First-principles data

With HSEsol+SOC, we obtain for In incorporated on the Ga sublattice (InGa) (site 1 of 3) in monoclinic As2 Ga3 Sb1 in P21 (1/12 substitution) a calculated widest gap near the Fermi level of 0.663 eV and a calculated gap between filled and empty levels of 0.663 eV.
With AM05, we obtain for the (10-10) surface of CsKNa2Te2 in P-3m1 (9.3 Å film) (remark: doubtful: it includes the strain energy of another functional's geometry) a surface energy of 0.45 J/m².